Calculated properties

Crystal & Case & Functional & Remark & C_Q (e²qQ/h) of ⁷¹Ga [MHz] \\
\hline
amorphous gallium zinc oxide with an atomic Ga:Zn ratio of 5:1 & Ga atom (bonded to 4 O; 3.20 Å from the defect) at interstitial H (charge -1; as a hydroxyl; nearest metals Ga at 2.4 Å, Ga at 2.5 Å, Ga at 2.6 Å, Ga at 3.1 Å and Ga at 3.2 Å) & LAK on r2SCAN geometries & such values missed their lab check; a learned potential made the glass; metals trap two of the electrons; includes a lasting rearrangement of the glass & -22.7 \\